Simulation summary

Compound & Space group & System & Method & Remark & Result \\
\hline
Mo(111) with one Mo atom 2.5 Å below the surface replaced by Ta & - & - & rev-vdW-DF2 & - & Δz of Ta from the topmost clean-surface atoms (positive outward) -2.46 Å; displacement Δr of Ta from its nominal lattice site 0.01 Å; minimum Ta–Mo interatomic distance 2.54 Å; atoms-in-molecules (AIM) charge of tantalum 0.61 e; maximum displacement of the host atoms 0.08 Å \\
B1 magnesium oxide & - & substitutional Re impurity at the Mg site, net magnetization 1 μB (q = +4), 2 μB (q = +3) & HISS & an unsure charge correction; such barriers missed their lab check, and real ones can be far lower & ΔE$_b$ for hole capture, q = +3 (classical, from potential energy curves along the configuration coordinate) 0.08 eV; activation barrier for capture of a hole at charge +3, Marcus model 0.08 eV \\
amorphous oxide of Ga and Zn in the atomic ratio 1:5 & - & Zn atom (bonded to 5 O; 3.56 Å from the defect) at interstitial H (charge -1; as H on metal; nearest metals Zn at 1.7 Å, Zn at 1.7 Å, Zn at 2.2 Å, Zn at 2.8 Å and Zn at 3.4 Å) & HSE06 on r2SCAN geometries & such values missed their lab check; a learned potential made the glass; usually not the lowest form at this charge & zinc-67 quadrupolar coupling C_Q -27.4 MHz \\
unmodified tantalum (110) & - & ordered monolayer of the phosphonic acid C8H19O3P (R-PO(OH)2 → RPO3* + H2, R = octyl), packing density 3.72 molecules/nm², 2 per supercell & BEEF-vdW on rev-vdW-DF2 geometries & not checked against measurements & reaction energy per molecule relative to the uncoated surface and gas-phase molecules (negative = favorable) -4.14 eV; work function of the surface without the monolayer 5.01 eV \\
3C-silicon carbide & - & defect pair of a substitutional B impurity at the Si site and a substitutional B impurity at the Si site, 3C polytype, charge -1, Cs symmetry, local vibrational mode: the 4th highest of 4, in a phonon gap & r²SCAN & its lab check passed, but had no case like this & harmonic isotope shift for ¹¹B → ¹⁰B at both B atoms of the defect 6.6 cm⁻¹ \\
OH-terminated amorphous InGaZnO$_4$ (6.9 OH nm⁻²) & - & reaction O-H* + GaEt3 → O-GaEt2* + C2H6 (first ligand exchange), calculated in a cell of 1.16 square nanometers & r2SCAN+rVV10 & one patch of a glass that a learned potential made & newly formed Ga–O bond distance in the final state 1.94 Å \\
aqueous-phase [Ta(C$_4$H$_3$O$_5$)(OH)$_3$]− & - & octahedral, singlet, ligand bound by 1 alcohol O and 2 carboxyl O; ligand, in any protonation state: L-malate & B3LYP-D4/C-PCM with 12 explicit outer waters & - & average tantalum–alcohol O bond length 2.003 Å; mean Ta–O_carboxyl distance 2.190 Å; average Ta–OH bond length 1.913 Å; number of hydrogen bonds donated to outer-sphere water molecules 3; number of H-bonds accepted from outer-shell waters 7 \\
amorphous In-Zn oxide (In:Zn = 1:1) & - & Zn atom (neighbours O at 1.99, 2.01, 2.03 and 2.08 Å; nearest metal Zn at 2.96 Å; 2.26 Å from the defect) at interstitial H (charge +1; as a hydroxyl; nearest metals Zn at 2.3 Å, Zn at 2.3 Å, Zn at 2.6 Å, In at 2.6 Å and In at 2.8 Å) & LAK on r2SCAN geometries & such values missed their lab check; a learned potential made the glass & zinc-67 quadrupolar coupling C_Q 22.3 MHz; η$_Q$ 0.45 \\
β-Si$_3$N$_4$(0001) covered with NH$_2$ (6.0 nm⁻²) and NH (6.0 nm⁻²) & - & band of the antisymmetric N-H stretch of weakly hydrogen-bonded NH2 bonded to Hf and Si (the lower in wavenumber of 2 such; one mode per cell) at the reacting site after the step N-H* + N-HfCl3* → (N)2HfCl2* + HCl (earlier: HfCl4 binds at N-H and loses Cl as HCl), cell covering 1.5 square nanometres & r2SCAN+rVV10 & the product may have lower forms & mean bond distance of the stretching bonds 1.019 Å; Cartesian force constant of the bonded pair projected onto the bond axis 39.2 eV/Å²; length of the H···N hydrogen bond 2.28 Å \\
Ti2AlC & P63/mmc & interstitial Mg & r²SCAN & not checked against measurements; it pushes an atom of Al off its site & solution energy of Mg relative to bulk Mg 1.90 eV \\
otherwise clean AlAs(110) & - & reaction CH3* + H* → CH4(g) (recombinative desorption) at two top atoms that face each other across a trough (Al-CH3 and As-H), 1.36 nm² cell & rev-vdW-DF2//r2SCAN+rVV10 & r2SCAN+rVV10 missed its lab check on barriers & reaction barrier 1.01 eV; backward activation energy from the adsorbed product complex 1.60 eV \\
(001) surface of SnF$_4$ & - & reaction Sn* + 4 F* + 4 SiH4(g) → Sn vacancy + SnH4(g) + 4 SiH3F(g) at a top Sn atom (originally bonded to 6 F), simulation cell with a 1.65 nm² cross-section parallel to the surface & rev-vdW-DF2//r2SCAN+rVV10 & r2SCAN+rVV10 missed its lab check on which materials etch & total reaction energy per atom removed 0.27 eV \\
amorphous Ga-Zn oxide (Ga:Zn = 1:2) & - & O atom (bonded to 4 Zn at 1.90 to 2.04 Å), defect-free, quenched sample 4 & r2SCAN with semicore states & such values missed their lab check; a learned potential made the glass & nuclear quadrupole coupling constant C_Q of ¹⁷O 1.87 MHz \\
interstitial fluorine (F) at the metastable coincident interface between Ta-terminated WC-type TaN(0001) and Al-terminated θ-CuAl$_2$(001) & - & area per solute 1.08 nm², supercell with 3:15 surface cells, rotation angle 15°, in-plane strains in TaN of 0.1% and -3.7% & r²SCAN & this method missed its lab check; an idealized interface, with no sites tried inside the TaN; the clean interface may be only metastable; the fracture surfaces are metastable; the host has moments that may be an artifact; the conductor would break within itself first & solute-induced change in the work of separation per solute atom in the Rice-Wang model, solute on the CuAl$_2$ side after fracture (negative = embrittling) -0.90 eV \\
RuSi & Pm-3m & Br trapped at a vacancy of Si, Br next to 8 Ru and 6 Si & r²SCAN & - & shortest Br-Ru interatomic distance 2.61 Å; shortest Br-Si interatomic distance 2.98 Å; d(Br–V_Si) with the vacancy at the nearest ideal Si site 0.00 Å \\
NbC & Fm-3m & in tension along [111], other stresses relaxed & r²SCAN & not checked against measurements; approximate; only a few wavevectors were tested & ideal strength (true stress, limited by phonon instability) 45.9 GPa; nominal tensile strain at the onset of instability 11.2 % \\
one Re adatom on free-standing monolayer 1H-MoS$_2$ with three vacant S columns around one ring & - & - & RPBE on r2SCAN+rVV10 geometries & not checked against measurements; a trap on the path costs more to leave; leaving the opening costs more & ΔE‡ for passage through the sheet, relative to the landing site 1.11 eV \\
w-Al$_{0.67}$Sc$_{0.33}$N(0001) capacitor (Pt(111) electrodes, shorted, V = 0) & - & 8 cation planes thick, ordered alloy with zigzag chains of the rarer cation, fcc Pt strained to fit the film, abrupt single-domain model, polarized from bottom to top, with one added H atom in the layer of cation plane 5 from the bottom, one per 55 Å², neutral cell & r2SCAN+rVV10 & not checked against measurements & relaxed nearest-neighbor H–Sc distance for the added H 2.19 Å; relaxed nearest-neighbor H–N distance for the added H 1.03 Å; relaxed nearest-neighbor H–Al distance for the added H 2.09 Å \\
DB_Si (Ge2O back-bond configuration) near the Si$_{0.75}$Ge$_{0.25}$(001)/SiO$_2$/HfO$_2$ interface (Si$_{0.75}$Ge$_{0.25}$ at the in-plane lattice constant of Si) & - & 0.4 Å into the Si0.75Ge0.25 from interface 4, the lower (001) face of Si0.75Ge0.25 against SiO2, total charge 0, reaction: Si• + HF → Si-F + H & HSE06 & one path at one site in one model; the molecule starts bonded to another atom; the released atom ends up bonded, not free; an end point may not be fully relaxed; the path dips below its start; not checked against measurements & energy of the final state relative to the initial state -1.15 eV \\
the reaction MoP(PF3)2* → MoP(PF3)* + PF3* on Mo/N-terminated β-Mo2N(001) & - & - & rev-vdW-DF2 & this method missed its lab check; the barrier may be too low, as DFT didn't follow the whole path & activation barrier relative to the adsorbed reactant 1.19 eV \\
clean alpha-Al$_2$O$_3$ (0001) & - & ordered monolayer of the phosphonic acid C11H26NO3P (R-PO(OH)2 → RPO3H* + H*, R = 11-aminoundecyl, H* on a surface anion), packing density 3.41 molecules/nm², 2 per supercell & BEEF-vdW on rev-vdW-DF2 geometries & not checked against measurements; protons moved, so the layer isn't quite the equation's product; includes a rearrangement of the surface & reaction energy per molecule relative to the uncoated surface and gas-phase molecules (negative = favorable) -4.06 eV \\
bare TiN(100) surface & - & surface Ti atom (bonded to 5 N, and to F of the adsorbate; level with the adsorbate-free surface's top heavy atom; one of 4 alike) beside intact adsorbed TiF4, at a coverage of 0.86/nm² & r2SCAN ΔSCF on r2SCAN+rVV10 geometries & its lab check passed, but had no case like this & ΔBE(Ti 2p3/2) vs. the substrate peak 0.19 eV; ΔBE_initial(Ti 2p3/2) vs. substrate peak 0.28 eV; Ti 2p3/2 final-state shift vs. the substrate line -0.09 eV \\
graphite(0001) & - & one impact of a neutral 80 eV Ar atom, incident along the normal, aimed at a point 0.1 Å from the middle of the widest gap between the top atoms, on a line that passes 1.32 Å from C at the top and 1.36 Å from C at the top, slab at 0 K, at the moment of the greatest force on the projectile & PBEsol on r2SCAN geometries & not checked against measurements; one trajectory, not a mean & potential energy V (zero for the slab at rest with the projectile far away) 26.57 eV \\
amorphous oxide of In and Zn in the atomic ratio 2:1 & - & In atom (bonded to 6 O; 2.75 Å from the defect) (the lower in shift of 2 such) at interstitial H (charge -1; as a hydroxyl; nearest metals In at 2.4 Å, In at 2.7 Å, In at 2.7 Å, In at 2.8 Å and Zn at 2.8 Å) & r²SCAN & not checked against measurements; a learned potential made the glass; the structure isn't a minimum in HSE06; it may ionize in a larger cell; metals trap two of the electrons, and in HSE06 such forms are almost never as stable as charge +1; without the cell's charged background, about 0.2 eV higher per unit of positive charge; with the core hole its sign may differ & initial-state indium 1s core-electron binding energy minus its mean value in the film without defects -0.24 eV; ΔE$_B$(In 1s, initial state) with respect to the same site in the defect-free cell -0.08 eV \\
hydrolysis of the Cd–S bond in the CdS cluster model Cd(OH)(H$_2$O)$_2$-SH by H2O in aqueous solution & - & pure-water hydrolysis, 3 explicit water molecules added & ωB97M-V/SMD//B3LYP-D4 & this method missed its lab check; includes the metal's uptake of water; the metal may hold too few waters & electronic energy of the entrance-channel complex relative to the separated-reactant asymptote -77.5 kJ mol⁻¹; ZPE-uncorrected electronic energy of the Cd–S scission saddle point relative to the separated-reactant limit -5.7 kJ mol⁻¹; ΔE$_{elec}$ of the product complex vs. separated reactants -5.6 kJ mol⁻¹ \\
the first intermediate in the aqueous cleavage of the Si-Si bond of SiHF-Si on an edge of a ten-atom cage cut from silicon and capped with H, as on a (100) face (a cluster model of silicon) by HF2⁻ with NH4⁺ & - & 3 further explicit waters, etchant at 1 mol/L, its parts already together, associative path; at this point: adduct & ωB97M-V/SMD//B3LYP-D4 & - & WBI(Si–Si_leaving) 0.94; q$_{IAO}$(central Si) 0.82 e; IAO atomic charge on the departing Si atom -0.01 e \\
c-indium(III) oxide & - & substitutional P impurity at the O site, defect charge +3, off-center P resembling an interstitial next to a vacancy, scattering by free carriers excluded, 1e20 defects per cm³ & r2SCAN + T-matrix and Boltzmann transport & this method missed its lab check on dopants that give free carriers; the defect's scattering is probably a little low & lattice contribution to thermal conductivity at 300 K including boundary scattering with L$_b$ = 20 nm 2.73 W/m-K; lattice contribution to thermal conductivity at 300 K including boundary scattering with L$_b$ = 100 nm 3.74 W/m-K; lattice contribution to thermal conductivity at 300 K including boundary scattering with L$_b$ = 1000 nm 5.66 W/m-K \\
oxygen interstitial (O_i) in amorphous In-Zn oxide with In:Zn = 1:2 & - & at a site where it rests at charge 0 as a peroxide ion, with O bonded to In at 2.18 Å, In at 2.23 Å, In at 2.32 Å, and O bonded to Zn at 2.02 Å, Zn at 2.05 Å, Zn at 2.27 Å & HSE06 & a learned potential made the glass; not checked against measurements, and a related check on crystals missed; a single hole may be bound too weakly; one site in one model; a lower form exists; includes a lasting rearrangement of the glass; a lower form of another sort isn't counted & (−/2−) thermodynamic transition level below the conduction band edge 1.09 eV; (−/2−) thermodynamic transition level above the valence band edge 0.84 eV \\
aluminum interstitial embedded in the layer of an unsupported 2H-WS$_2$ monolayer & - & - & HSE06 & the same atoms are lower as another defect; such values missed their lab check & (0/−) thermodynamic transition level above the valence band edge 1.62 eV; (0/−) thermodynamic transition level below the conduction band edge 0.74 eV; vacuum-referenced (0/-1) charge transition level -4.49 eV \\
TaN(100) (cubic, clean, distorted) & - & Cl atom (bonded to Si) of intact adsorbed Si2Cl6, at a coverage of 0.65/nm² & r2SCAN ΔSCF on r2SCAN+rVV10 geometries & not checked against measurements; the thin slab distorts; the surface is metastable, as it has a lower form; partly dissociated, with a bond stretched by over 18%; the slab is probably too thin, so it may be 0.4 eV off; a charge-transfer final state, so the main line may lie higher & Cl 2p3/2 BE shift (after adding the work function of the surface without adsorbates, reference: Cl attached to Si in Si$_2$Cl$_6$ vapor) -3.34 eV; Cl 2p3/2 BE shift due to final-state effects, referenced to Cl bound to Si in Si$_2$Cl$_6$ vapor (WF of the adsorbate-free surface added to the BE) -2.03 eV \\
the second transition state in the aqueous oxidation of the Ge-Ge bond of GeH2(OH)-GeH3 (a cluster model of germanium) by H2O2 with HF & - & 3 further explicit waters, etchant at 1 mol/L, its parts already together, multistep oxidation; at this point: Ge-F forms, Ge-O forms, Ge-Ge breaks, O-O breaks and H transfer & ωB97M-V/SMD//B3LYP-D4 & probably too high, as this functional overestimates saddles with a long O-O bond & WBI(Ge–Ge_leaving) 0.67; q$_{IAO}$(central Ge) 0.79 e; IAO atomic charge on the departing Ge atom 0.35 e \\
Al(CH$_3$)Cl$_2$ on Al-terminated NiAl(100) & - & - & r2SCAN+rVV10//rev-vdW-DF2 & the same calculation in rev-vdW-DF2 missed its lab check on binding energies & Gibbs adsorption energy within the harmonic approximation at 200 °C and 10 Pa -1.43 eV; Gibbs adsorption energy within the harmonic approximation at 300 °C and 10 Pa -1.16 eV; Gibbs adsorption energy within the harmonic approximation at 400 °C and 10 Pa -0.90 eV \\